- 4H-SiC (space group P63mc), B on Si's site next to a vacancy of Si, in the lowest form on its migration path: GGA-PBEsol (remark: a rival form or path lies close; the supercell may bias an open shell's anisotropy; not checked against measurements) lowest eigenvalue of the elastic dipole tensor in charge state 0 (positive for lattice expansion) -34.7 eV, middle principal value of the elastic dipole tensor Pij at q = 0 (positive = expands the crystal) -15.8 eV, P1 in the 0 charge state (elastic dipole principal values ordered P1 ≥ P2 ≥ P3, positive for dilatation of the crystal) -7.9 eV
- a-In–Ga–Zn–O with cation ratio In:Ga:Zn = 1:1:4, Ga atom (bonded to 4 O; 3.95 Å from the defect) at an O vacancy holding two H (charge +2; as one H on metal and a hydroxyl; the missing O was bonded to 2 Ga and 1 Zn; nearest metals Ga at 1.8 Å, Zn at 1.9 Å, Ga at 2.0 Å, Ga at 3.2 Å and Ga at 3.4 Å): LAK on r2SCAN geometries (remark: such values missed their lab check; a learned potential made the glass) quadrupole interaction constant C_Q of the ⁷¹Ga nucleus -25.8 MHz